Calculated properties

| Compound | Space group | System | Method | Remark | Result |
|---|---|---|---|---|---|
| single-layer MoS2 | - | one impact of a neutral 25 eV H atom, incident along the normal, aimed at a point 0.1 Å from the highest Mo atom, on a line that passes 1.77 Å from S at the top and 1.80 Å from S at the top, slab at 0 K, at the moment of the greatest force on the projectile | r2SCAN+rVV10 on r2SCAN geometries | not checked against measurements; one trajectory, not a mean | potential energy (relative to the slab at rest and the projectile far away) 24.49 eV |
| 4H-SiC | P63mc | F on C's site next to N on C's site, 4H polytype, charge +1, spin 1/2, on the hexagonal site of C and the quasi-cubic site of C, about C1 symmetry, nucleus: Si with 3 C at 1.87 to 1.99 Å, 3.11 Å from the atom with the most spin | DFT-HSE06 | this charge is never the stable one; rough, as it's sensitive to the k-mesh; the isotropic part lacks core polarization | isotropic ²⁹Si hyperfine coupling a 43.9 MHz; axial ²⁹Si hyperfine coupling b (A∥ = a + 2b) -4.83 MHz |
| amorphous oxide of In and Ga in the atomic ratio 3:1 | - | O atom (neighbours Ga at 1.90 Å (which has 4 O), In at 2.11 Å (5 O), In at 2.25 Å (6 O), In at 2.33 Å (6 O)), quenched structure 3, no defects, broadening of 1 eV, energy axis shifted so the ZnO peak matches experiment | r2SCAN with half a core hole | such values missed their lab check; a learned potential made the glass | onset of the O K-edge absorption (where the cross-section reaches 0.25 Mb) 532.44 eV; centroid of the O K-edge absorption (over 528 to 548 eV) 538.41 eV; peak energy of the O K-edge absorption (1st of 2 peaks) 535.0 eV; peak energy of the O K-edge absorption (2nd of 2 peaks) 537.2 eV |
| Zr5Pb3Si (zirconium lead silicide) | P63/mcm | relaxed using the r2SCAN functional | DFT-PBEsol | - | product ρλ of resistivity and mean free path (constant mean free path, along a) 33.0 ×10⁻¹⁶ Ω m²; product ρλ of resistivity and mean free path (constant mean free path, along c) 14.7 ×10⁻¹⁶ Ω m²; product ρλ of resistivity and mean free path (constant mean free path, from the conductivity's mean over directions) 23.3 ×10⁻¹⁶ Ω m² |